Simulation summary

According to r²SCAN+U+rVV10, nchwaningite (Mn2SiO3(OH)2·H2O) has a mdh* of 18 m_0, a valence band effective density of states Nv at 300 K of 1.9e+21 cm^-3 and a separation of the two highest valence bands in the VBM spin channel of 0.00 eV.
According to DFT-r2SCAN, Ca3Ga3SbSi2O14 [P321] has a volume per atom of 12 Å^3/atom.